First-principles data

layered hexagonal Al₀.₇₅Sc₀.₂₅N (layers constrained to be planar) co-doped with 4.17% Ca on the cation sublattice and 4.17% O on the anion sublattice, zero stress, one Al₃₄Sc₁₂Ca₂N₄₆O₂ special quasirandom structure (SQS) by DFT-PBEsol (remark: not checked against measurements) => energy relative to the wurtzite phase 86.9 meV per formula unit
AlRu (space group Pm3̄m, cubic), interstitial C-C pair, CsCl structure, 108-atom host supercell by DFT-r2SCAN => C–C separation in the most stable configuration found 5.24 Å
CW (space group P6̄m2, hexagonal), vacancy-mediated migration of Bi, occupying the W lattice site, associated with a missing W atom by DFT-r2SCAN => Bader charge on Bi at the saddle point 1.20 e, magnetic moment of Bi at the transition state 0 μB, V_rel (saddle point) 8.7 Å^3, shortest Bi-C interatomic distance at the saddle point 2.30 Å, shortest Bi-W interatomic distance at the saddle point 2.84 Å
4H-CSi (space group P6₃mc, hexagonal), (B_C + Cl_C) complex, 4H polytype, charge -1, spin 1/2, on the hexagonal site of C and the quasi-cubic site of C, about C1 symmetry, nucleus: Si with 4 C at 1.89 to 1.90 Å and 1 Si at 2.65 Å, 2.65 Å from the atom with the most spin by PBEsol on HSE06 geometries => Voronoi spin population of the atom 0.052 electrons
theta-Al₂O₃, (N_O + v_Al) complex, charge 0, spin 1, on the Al site with 4 O at a mean 1.77 Å and the O site with 3 Al at a mean 1.83 Å, about Cs symmetry, nucleus: Al with 6 O at 1.84 to 2.02 Å, 2.64 Å from the atom with the most spin, mean of 2 alike by DFT-HSE06 (remark: the isotropic part lacks core polarization) => ²⁷Al Fermi contact coupling A_iso 22.2 MHz, ²⁷Al dipolar hyperfine coupling b (A_∥ = a_iso + 2b) 2.28 MHz
Ta(110) with 3.3×10¹⁴ cm⁻² F adsorbed on the terrace, etch step *TaO + *F → TaOF(g) (the Ta is an adatom, and takes F from the terrace), simulation cell with a 1.23 nm² cross-section parallel to the surface by RPBE//r²SCAN+rVV10 (remark: not checked against measurements; a higher saddle may lie on the way) => E_act 0.58 eV, energy barrier of the back reaction from the adsorbed products 0.98 eV, E_a,overall (largest rise from any state to a later one, incl. desorption) 4.13 eV
decomposition of Si₂Cl₆* to SiCl₂SiCl₃* + Cl* over silicon-terminated C54 TiSi₂(111) with additional preadsorbed silicon (8.8 atoms/nm²), 1.36 nm² of surface per periodic cell by harmonic transition-state theory on RPBE//rev-vdW-DF2 (remark: DFT didn't follow the whole path; the reactant is unbound in this method, so this means little) => log₁₀ of the forward rate constant k_f (s⁻¹) at 200 °C 3.0, log₁₀ of the forward rate constant k_f (s⁻¹) at 300 °C 4.6, log₁₀ of the forward rate constant k_f (s⁻¹) at 400 °C 5.7
a bilayer of GaSe-type Ga2SSe (S-Ga-Ga-Se from the bottom) on GaS in AbbA AbbA stacking, sites lettered from the bottom, anions in capitals, strained to a common lattice by DFT (LDA) (remark: not checked against measurements) => E − E(AbbA BccB) 55.41 meV per unit cell, interlayer gap Δz between the interfacial atomic planes 3.723 Å, electrostatic potential difference (vacuum above minus vacuum below) 210.2 mV
OH-terminated amorphous InGaZnO₄ (6.9 OH nm⁻²), band of the bend of OH bonded to Ga and W (the higher in wavenumber of 2 such; one mode per cell) at the reacting site after the step O-H* + WF6 → O-WF5* + HF, cell covering 1.2 square nanometres by r²SCAN+rVV10 (remark: such values missed their lab check in r2SCAN+rVV10; one small patch, and a learned potential made the glass; the product may have lower forms) => harmonic frequency ω 940 cm-1, harmonic band position after H → D exchange 745 cm-1
alpha-quartz SiO2 (space group P3221), S on O's site next to interstitial H, charge 0, spin 1/2, about C1 symmetry, nucleus: Si with 3 O at 1.60 to 1.61 Å and 1 S at 2.09 Å, 2.64 Å from the atom with the most spin by DD-PBE0 on HSE06 geometries (remark: this charge is never the stable one) => Voronoi spin population of the atom 0.001 electrons
SiH₂I₂ on silicon-terminated tetragonal WSi₂(112) with a pre-existing CH₃ coverage of 4.8 per nm², 1.24 nm² of surface per periodic cell by RPBE//rev-vdW-DF2 (remark: the same calculation in rev-vdW-DF2 missed its lab check on clean surfaces) => adsorption energy (negative values indicate binding) 0.18 eV, coverage-induced change in adsorption energy from the clean surface (positive if weaker) -0.01 eV
O_i defect in amorphous In-Zn oxide, cation ratio In:Zn = 1:3, at a site where it rests at charge 0 as a peroxide ion, with O bonded to Zn at 2.01 Å, Zn at 2.09 Å, In at 2.21 Å, and O bonded to Zn at 1.97 Å, In at 2.15 Å, Fermi level at the conduction band minimum, against ½O2 by HISS (remark: a learned potential made the glass; not checked against measurements, and a related check on crystals missed; one site in one model) => ΔE_f (charge 0) 0.55 eV, ΔE_f (charge -2) -1.03 eV
non-crystalline Ga-Zn oxide of metal composition Ga:Zn = 2:1, O atom (bonded to 2 Ga and 1 Zn at 1.82 to 1.94 Å) (the lower in coupling of 2 such), defect-free, melt-quenched sample 3 by HSE06 on r²SCAN geometries (remark: such values missed their lab check; a learned potential made the glass) => electric quadrupole coupling constant C_Q of the O-17 nucleus 4.06 MHz
reaction Zr(CH3)2Cp2* + H* → Zr(CH3)2(Cp)* + CpH* on Si-terminated ZrSi2(021) (axes c < a < b) by harmonic transition-state theory on RPBE//rev-vdW-DF2 (remark: the saddle is only one stage's, and another may be higher; a much lower path may exist; DFT didn't follow the whole path) => lg(k_f/s⁻¹) at 200 °C, site-normalised, unit coverages -15.2, lg(k_f/s⁻¹) at 300 °C, site-normalised, unit coverages -10.2, lg(k_f/s⁻¹) at 400 °C, site-normalised, unit coverages -6.7, log10(k_rev/s⁻¹) at 300 °C, per site at unit coverages -6.5
rhombohedral AlLaO₃ (space group R3̄c, rhombohedral), (Hf_Al + Sr_La) complex, lowest-energy structure taken separately for each charge by DFT-HSE06 (remark: rough, as the host's stress is far from linear; the supercell may bias an open shell's anisotropy; a charge isn't stable at this strain; not checked against measurements) => (+2/+1) charge transition level above the VBM at -1% strain under uniaxial stress along [100], most favorable defect orientation -0.059 eV
aqueous cleavage of the Si-O bond of Si(CH₃)₂-O in the ring Si(CH₃)₂O(SiH₂O) (a cluster model of a low-k organosilicate) by HF, associative attack at 1 molar etchant, with 3 more water molecules included explicitly by ωB97M-V/SMD//B3LYP-D4 (remark: this method missed its lab check; the change with temperature is unreliable; a structure keeps a stray imaginary mode) => effective activation Gibbs energy at 80 °C (maximum rise above the lowest preceding minimum, reactants included) 45.5 kJ/mol, log10 k (Eyring, per bond, k in s⁻¹, 80 °C, 1 M etchant) 6.1
hydroxylated hexagonal La₂O₃(0001) surface at a coverage of 10.0 OH nm⁻², C atom (in C4H10AlO; bonded to 3 H and C; one of 2 alike) of the adsorbed product of the step O-H* + AlMe2(OiPr) → O-AlMe(OiPr)* + CH4, adsorbate coverage of 0.83 per nm² by r²SCAN ΔSCF on r²SCAN+rVV10 geometries (remark: not checked against measurements; one of several forms of this termination; the surface is metastable, as it has a lower form; the product may have lower forms) => initial-state part of the C 1s shift (relative to C bonded to 3 H and C in gaseous AlMe2(OiPr)) -0.41 eV
non-crystalline In-Ga oxide of metal composition In:Ga = 1:2, In atom (bonded to 4 O; to 5 O without the defect; 2.51 Å from the defect) at an O vacancy (charge +2; the missing O was bonded to 1 In and 2 Ga; nearest metals Ga at 2.4 Å, In at 2.5 Å, Ga at 2.5 Å, In at 3.1 Å and Ga at 3.6 Å) by DFT-r2SCAN (remark: not checked against measurements; a learned potential made the glass; includes a lasting rearrangement of the glass; without the cell's charged background, about 0.2 eV higher per unit of positive charge; with the core hole its sign may differ) => initial-state indium 1s core-electron binding energy minus its mean value in the film without defects 0.23 eV, initial-state ΔBE(In 1s) vs. the same atom without the defect -0.01 eV
formation of C5H5* and SiH₂* from cyclo[CH(SiH₂)CHCHCHCH]* on silicon-terminated HfSi(210) (axis convention b < c < a) by harmonic transition-state theory on optB88-vdW//rev-vdW-DF2 (remark: the same calculation in rev-vdW-DF2 missed its lab check on barriers) => log₁₀ of the forward rate constant k_f (s⁻¹) at 200 °C 11.0, log₁₀ of the forward rate constant k_f (s⁻¹) at 300 °C 11.6, log₁₀ of the forward rate constant k_f (s⁻¹) at 400 °C 12.0, log10(k_rev/s⁻¹) at 300 °C, per site at unit coverages 4.0
extra F atom at an interstitial site near the amorphous Al₂O₃/amorphous InGaZn₄O₇ interface, distance to interface 1 = 3.7 Å, in a-Al₂O₃, CN(Al) = 1 at q = +1, CN(Al) = 2 at q = -1 by HISS (remark: one site in one model; includes a wider rearrangement of the stack; involves a charge at which the stack's own anions bond to each other; the defect moves or rebonds away from this site; its depth differs with its charge; the same calculation in HSE06 missed its lab check) => trap energy E_T − E_V for the +1/-1 transition, with respect to the a-InGaZn₄O₇ valence band 1.44 eV
[Cr(C₂H₇O₇P₂)(H₂O)₅]²⁺ complex in water, octahedral, quartet, ligand bound by 1 phosphoryl O, protonated at alcohol O and phosphoryl O ×3; ligand, in any protonation state: 1-hydroxyethane-1,1-diphosphonate by ωB97M-V/SMD//B3LYP-D4 with 12 explicit outer waters => total intrinsic atomic orbital (IAO) charge on the outer waters 0.73 e
GaN, (Li_Ga + Mn_Ga) complex, lowest-energy structure taken separately for each charge by DD-r²SCAN (remark: not checked against measurements) => lowest principal elastic dipole moment at charge 0 (positive sign: defect expands the lattice) -2.8 eV, P_2 (q = 0), elastic dipole tensor eigenvalue with P_1 ≤ P_2 ≤ P_3 (positive for expansion) -1.0 eV, largest eigenvalue of the defect force-dipole tensor at charge 0 (positive when the defect expands the lattice) 0.3 eV
aqueous cleavage of the Si-Sb bond of Si(OH)3-SbH2 (a cluster model of antimony-doped silicon) by water, associative mechanism, in pure water, 3 extra water molecules treated explicitly by ωB97M-V/SMD//B3LYP-D4 (remark: this method missed its lab check) => E_el(reactant complex) − E_el(separated reactants) -40.4 kJ/mol, relative electronic energy of TS1 (Si–O bond forming, separated reactants = 0) 0.2 kJ/mol, relative electronic energy of the first intermediate (adduct, separated reactants = 0) -1.0 kJ/mol, electronic energy of TS2 (Si-Sb bond cleavage and H transfer) relative to the separated reactants 11.2 kJ/mol, electronic energy change from the isolated reactants to the second intermediate (bond cleaved, center bearing a new group) -22.0 kJ/mol, electronic energy of the hydrogen-transfer transition state (TS3) referenced to the infinitely separated reactants -10.2 kJ/mol
MgO (space group Fm-3m), Ti on Mg's site next to a vacancy of Mg, charge +1, spin 1/2, about Cs symmetry, nucleus: Ti with 6 O at 1.87 to 2.11 Å, part of the defect, 4.57 Å from the atom with the most spin by r²SCAN on HSE06 geometries (remark: transition-metal guests' couplings missed their lab check; HSE06, which gave the structure, may spread the hole too far; in a test radical the isotropic part was over 25% off the all-electron value) => A_iso(⁴⁷Ti) 0.01 MHz, ⁴⁷Ti anisotropic hyperfine coupling b (A∥ = a + 2b) -0.04 MHz